1. LiCaBN2 (I-4m2): r2SCAN meta-GGA (remark: doubtful) hole mass (harmonic mean over directions) 3.414 m_e
2. CaAgI2Br (C2): PBEsol+D3(BJ) hole mass (harmonic mean over directions) 1.127 m_e
3. Na3TaSe3S (Cm): r2SCAN meta-GGA hole mass (harmonic mean over directions) 1.880 m_e, highest zone-centre vibration of the computed cell 413.3 cm⁻¹, energy of mixing from Na3TaS4 and Na3TaSe4 in the I-42m structure -0.148 meV/atom
4. RbInBr6 (P1): DFT (PBEsol) (remark: doubtful) hole mass (harmonic mean over directions) 2.557 m_e
5. HfTeH2 (I4mm): LDA+SOC (remark: doubtful: the gap is so narrow that the bands may be inverted) hole mass (harmonic mean over directions) 0.368 m_e
6. Ca4H5F3 (P-43m): DFT-LDA hole mass (harmonic mean over directions) 1.217 m_e, shear modulus (Hill average) 40.54 GPa, Young's modulus (Hill average) 101.3 GPa, highest zone-centre vibration of the computed cell 1049 cm⁻¹, energy of mixing from CaF2 and CaH2 in the Fm-3m structure 2.850 meV/atom, Poisson's ratio (Hill average) 0.250
7. PbGeSnSSe2 (Amm2): mBJ (remark: doubtful: the gap is so narrow that the bands may be inverted) hole mass (harmonic mean over directions) 0.136 m_e
8. rubidium bismuth telluride (RbBiTe2) (R-3m): LDA (VWN) hole mass (harmonic mean over directions) 0.799 m_e
9. SiC2O4 (C2/c): HLE17 (remark: doubtful) hole mass (harmonic mean over directions) 3.937 m_e
10. copper chromium aluminum oxide (Cu2CrAlO4) (C2/m): r2SCAN meta-GGA (remark: doubtful) hole mass (harmonic mean over directions) 1.604 m_e
11. potassium actinium lanthanum selenide (K2AcLaSe4) (P2/m): SOGGA hole mass (harmonic mean over directions) 0.574 m_e
12. K2PbSTe (P2_1/m): r2SCAN meta-GGA hole mass (harmonic mean over directions) 0.688 m_e, highest zone-centre vibration of the computed cell 289.6 cm⁻¹
13. MgZn7S6O2 (P3m1): r2SCAN meta-GGA hole mass (harmonic mean over directions) 0.528 m_e, highest zone-centre vibration of the computed cell 534.5 cm⁻¹, energy of mixing from MgZn7O8 and MgZn7S8 in the P3m1 structure 56.38 meV/atom
14. Zn5OSe4 (I-4m2): r2SCAN meta-GGA hole mass (harmonic mean over directions) 0.313 m_e
15. LuNbS2O2 (C2): r2SCAN+D3(BJ) hole mass (harmonic mean over directions) 0.781 m_e
16. Ga2AlSbAs2 (Cm): SOGGA11 hole mass (harmonic mean over directions) 0.136 m_e
17. zirconium tungsten oxide (ZrW2O8) (P-3m1): N12 hole mass (harmonic mean over directions) 4.529 m_e
18. ordered KSe0.5S0.5 (P6_3mc): r2SCAN meta-GGA hole mass (harmonic mean over directions) 1.077 m_e, highest zone-centre vibration of the computed cell 357.8 cm⁻¹, energy of mixing from KS and KSe in the P63/mmc structure 8.800 meV/atom
19. cesium lithium scandium bromide (CsLi2ScBr6) (R-3): r2SCAN+D3(BJ) (remark: doubtful) hole mass (harmonic mean over directions) 1.104 m_e
20. K2Mg2AsP (P2_1/m), (2+2) SL: rMGGAC (remark: doubtful) hole mass (harmonic mean over directions) 0.816 m_e
21. Ba2AlNbO6 (Fm-3m): HSEsol (remark: doubtful) hole mass (harmonic mean over directions) 1.173 m_e
22. barium cadmium tungsten oxide (Ba2CdWO6) (I4/m): DFT (PBEsol) (remark: doubtful) hole mass (harmonic mean over directions) 0.824 m_e
23. Pb3GeO6 (R-3): r2SCAN meta-GGA hole mass (harmonic mean over directions) 1.086 m_e
24. Al2SeSCl2 (P-1): DFT-LDA hole mass (harmonic mean over directions) 1.020 m_e, shear modulus (Hill average) 11.29 GPa, Young's modulus (Hill average) 28.75 GPa, highest zone-centre vibration of the computed cell 553.9 cm⁻¹, Poisson's ratio (Hill average) 0.273
25. Lu2AsPO8 (I-4m2): HLE16 hole mass (harmonic mean over directions) 4.736 m_e
26. Sr2YLuAg2Se6 (Cm): r2SCAN meta-GGA hole mass (harmonic mean over directions) 0.400 m_e, highest zone-centre vibration of the computed cell 200.1 cm⁻¹, energy of mixing from SrYAgSe3 and SrLuAgSe3 in the C2/m structure 0.067 meV/atom
27. Ag2CuPSe4 (I-4): HSE06 hybrid DFT (remark: doubtful) hole mass (harmonic mean over directions) 0.765 m_e
28. Ba4P2FBr (P2/m): r2SCAN+D4 (remark: doubtful) hole mass (harmonic mean over directions) 2.156 m_e
29. silver yttrium telluride (AgYTe2) (R3m): MS0 hole mass (harmonic mean over directions) 0.304 m_e
30. rubidium potassium technetium oxide (Rb2KTcO4) (I-4): DFT-LDA (remark: doubtful) hole mass (harmonic mean over directions) 5.372 m_e
31. strontium zinc fluoride (SrZn2F6) (P-31m): r2SCAN meta-GGA (remark: doubtful) hole mass (harmonic mean over directions) 5.069 m_e
32. Ca2CdI6 (C2/m): r2SCAN+D3(BJ) hole mass (harmonic mean over directions) 0.745 m_e